DFT results

amorphous InGaZnO₄ cooled from the melt at 3 K/ps, O atom (neighbours Ga at 1.81 Å (which has 4 O), Zn at 1.88 Å (4 O), In at 2.10 Å (5 O); 3.72 Å from the defect) at an O vacancy holding one H (charge -1; as H on metal; the missing O was bonded to 2 In and 1 Zn; nearest metals Zn at 1.4 Å, Ga at 1.5 Å, In at 2.4 Å, Zn at 2.9 Å and Zn at 3.5 Å) by HSE06 on r²SCAN geometries (remark: such values missed their lab check; a learned potential made the glass; metals trap two of the electrons, and in HSE06 such forms are almost never as stable as charge +1) -> oxygen-17 quadrupolar coupling C_Q 5.69 MHz, asymmetry parameter η of the electric field gradient tensor 0.39
Si(100)-(2×1) passivated with one H per dimer atom (two per dimer), etch step (*Si)SiI3 + I(g) → *Si• + SiI4(g) (I• breaking the last Si-Si back bond; once the site has reacted with 2 HI), A = 1.18 nm² per surface cell by RPBE//r²SCAN+rVV10 (remark: not checked against measurements; its electronic state is in doubt; other bonds change too; without the halogen atom's spin-orbit coupling) -> energy of reaction from the isolated reactants to the adsorbed products, without desorption -1.90 eV
protolysis reaction MoF₆(g) + HN(CH₃)₂(g) → Mo(N(CH₃)₂)F₅(g) + HF(g) by transition-state theory with Eckart tunneling on r²SCAN-D4//ωB97X-D3(BJ) (remark: the same calculation in ωB97M-V missed its lab check on rates) -> log₁₀ of the rate coefficient in cm³ molecule⁻¹ s⁻¹ at 100 °C in the high-pressure limit -21.0, log₁₀ of the rate coefficient in cm³ molecule⁻¹ s⁻¹ at 200 °C in the high-pressure limit -19.6, log₁₀ of the rate coefficient in cm³ molecule⁻¹ s⁻¹ at 300 °C in the high-pressure limit -18.7, log₁₀ of the rate coefficient in cm³ molecule⁻¹ s⁻¹ at 400 °C in the high-pressure limit -18.0
the gas-phase dissociative electron attachment e⁻ + ZnClBr → ZnBr + Cl⁻ by ωB97M-V//ωB97X-D3(BJ) (remark: not checked against measurements) -> thermochemical threshold E_th(0 K) 0.79 eV
H interstitial in amorphous In-Ga-O (In:Ga = 2:1), realization no. 8 of the 180-atom cell, electron chemical potential at the CBM, atomic reference ½H₂ by DD-PBE0 (remark: a learned potential made the glass; not checked against measurements; includes a lasting rearrangement of the glass) -> formation energy E_f at the most favorable site for OH with two neighboring trapped electrons at charge -1 0.14 eV
the gas-phase dissociation MoO(acac)2 → MoO(acac) + acac, acac: acetylacetonato by ωB97M-V//ωB97X-D3(BJ) (remark: not checked against measurements; a ground state's spin is unsure) -> bond dissociation energy (BDE) at 0 K 4.44 eV
2H-MoSe₂, Al interstitial defect by r²SCAN+rVV10 with HSE06 band edges (remark: a lower state may be missing) -> zero-phonon line for electron capture in charge state +2 0.99 eV, reorganization energy for electron capture by the q = +2 defect 0.02 eV, PL FWHM (300 K, electron capture, initial charge +2) 0.07 eV
pristine W(110), ordered monolayer of the amine C4H11N (R-NH2 → RNH2*, R = butyl) by rev-vdW-DF2 (remark: this kind of calculation missed its lab check) -> grafting density giving the lowest per-molecule energy (of 3.54, 4.04 and 4.72) 3.54 molecules/nm²